{"compound": "In6AlGa3P2As8", "space_group": "C2", "method": "PBEsol", "energy of mixing from In3Al2PAs4 and In3Ga2PAs4 in the Imm2 structure [meV/atom]": 2.293}
{"compound": "NiSnF6", "space_group": "R-3", "system": "Pt substituting for Sn, 1 in 4", "method": "WC", "net spin moment of the cell [μB]": 8, "largest spin moment on one atom [μB]": 1.686}